We ran DFT (r2SCAN) on B substituting for Si at the Σ3 (112)[1-10] symmetric tilt grain boundary in diamond-cubic Si (most stable site, charge -1, one solute atom per 1.45 nm²) (remark: no finite-size charge correction) and found that its solute-to-nearest-Si distance for the B solute is 2.02 Å, its QTAIM charge of the B solute is -1.86 e and its Voronoi volume V_V of solute B is 13.9 Å^3.